First-principles data

Task: estimate the GGA-PBEsol result for orthorhombic intermetallic MnFeCo20Cu2 (Amm2, orthorhombic) (remark: doubtful).
Answer: formation energy 0.05 eV per atom

Task: estimate the r2SCAN+D3(BJ) result for TaTi2S2Se4 (P3m1).
Answer: formation energy -1.17 eV per atom

Q: What does DFT-LDA give for orthorhombic aluminum niobium oxide Al3NbO7 (Pnma, orthorhombic) (remark: doubtful: it includes the strain energy of another functional's geometry)?
A: The formation energy is -3.03 eV per atom.

Task: estimate the r2SCAN meta-GGA result for orthorhombic intermetallic NbPd3Au5 (Imm2, orthorhombic).
Answer: formation energy -0.16 eV per atom

Q: What does HSE06 hybrid DFT give for tetragonal intermetallic Ag6HgGa (P4/mmm, tetragonal)?
A: The formation energy is -0.01 eV per atom.

Task: estimate the GGA-PBEsol result for tetragonal Fe2Gd2O3Se2 (I4/mmm, tetragonal).
Answer: formation energy -1.95 eV per atom

Q: What does rVV10 give for InSb5Te9 (P3m1)?
A: The formation energy is -0.14 eV per atom.

Task: estimate the GGA-PBEsol result for rhombohedral Bi3CaFe3O12Ti (R3, rhombohedral) (remark: doubtful).
Answer: formation energy -1.73 eV per atom

Task: estimate the GGA-PBEsol result for orthorhombic intermetallic Ni2CoAl3 (Cmmm, orthorhombic).
Answer: formation energy -0.64 eV per atom

Q: What does PET-OMAD-S (machine-learned potential) give for tetragonal tin mercury selenide SnHgSe2 (P4/mmm, tetragonal)?
A: The formation energy is -0.29 eV per atom.

Q: What does r2SCAN+rVV10 give for trigonal AgSb2Te4 (P3m1, trigonal)?
A: The formation energy is 0.06 eV per atom.

Task: estimate the WC result for tetragonal intermetallic FeRh2Zn (P4/mmm, tetragonal) (remark: doubtful: it includes the strain energy of another functional's geometry).
Answer: formation energy -0.23 eV per atom

Task: estimate the r2SCAN meta-GGA result for rhombohedral BrF6Na (R-3m, rhombohedral).
Answer: formation energy -1.50 eV per atom

Task: estimate the GGA-PBEsol result for tetragonal BaO3Ti.
Answer: formation energy -3.26 eV per atom
Measurements on it find a formation enthalpy of -1659.8 kJ/mol, or -3.4405 eV/atom (298 K).

Q: What does GAM give for tetragonal niobium cobalt germanide NbCo3Ge2 (P4/mmm, tetragonal) (remark: doubtful: it includes the strain energy of another functional's geometry)?
A: The formation energy is -0.23 eV per atom.

Task: estimate the DFT-LDA result for rhombohedral P2S6V (R3, rhombohedral) (remark: doubtful: it includes the strain energy of another functional's geometry).
Answer: formation energy -0.47 eV per atom

Task: estimate the r2SCAN meta-GGA result for hexagonal MgSSeZn (P63mc, hexagonal).
Answer: formation energy -1.24 eV per atom

Q: What does optB86b-vdW give for CaZnGe (P63/mmc)?
A: The formation energy is -0.58 eV per atom.

Q: What does SevenNet-0 (machine-learned potential) give for tetragonal intermetallic MoCo2Al3 (P4/mmm, tetragonal) (remark: doubtful: it relaxed to a cell whose proportions differ from the given one's by over 8%)?
A: The formation energy is -0.52 eV per atom.

Task: estimate the MS-B86bl result for rhombohedral barium magnesium fluoride BaMgF2 (R-3m, rhombohedral).
Answer: formation energy -2.55 eV per atom

Task: estimate the optB86b-vdW result for LiLuPtGe (F-43m).
Answer: formation energy -0.84 eV per atom

Q: What does GGA-PBEsol give for Hf4GaGeC2 (P-6m2)?
A: The formation energy is -0.86 eV per atom.

Task: estimate the r2SCAN meta-GGA result for orthorhombic AlAs2In3Sb2 (Amm2, orthorhombic).
Answer: formation energy -0.32 eV per atom

Task: estimate the GGA-PBEsol result for rhombohedral intermetallic Hf2Cr3Fe (R-3m, rhombohedral).
Answer: formation energy -0.16 eV per atom

Task: estimate the r2SCAN meta-GGA result for Ti3Al7 (C2/m) (remark: doubtful: it includes the strain energy of another functional's geometry).
Answer: formation energy -0.45 eV per atom

Q: What does HSE06 hybrid DFT give for monoclinic zinc tin mercury selenide ZnSn2HgSe4 (P2/m, monoclinic) (remark: doubtful: it includes the strain energy of another functional's geometry)?
A: The formation energy is -0.33 eV per atom.

Task: estimate the r2SCAN meta-GGA result for monoclinic La2O7Si2 (P21, monoclinic).
Answer: formation energy -3.29 eV per atom

Task: estimate the r2SCAN+D3(BJ) result for triclinic C24H20ClNO2Te2 (P-1, triclinic).
Answer: formation energy -0.07 eV per atom

Task: estimate the MACE-MPA-0 (machine-learned potential) result for PbAu2SiSe4 (I222).
Answer: formation energy -0.30 eV per atom

Q: What does HSE06+D3(BJ) give for C22H12Se4 (P-1) (remark: doubtful: it includes the strain energy of another functional's geometry)?
A: The formation energy is 0.12 eV per atom.

Q: What does rev-vdW-DF2 give for I-Cu2S4W?
A: The formation energy is -0.53 eV per atom.

Task: estimate the AM05 result for tetragonal intermetallic Y5AgIn4 (P4/mmm, tetragonal) (remark: doubtful: it includes the strain energy of another functional's geometry).
Answer: formation energy -0.49 eV per atom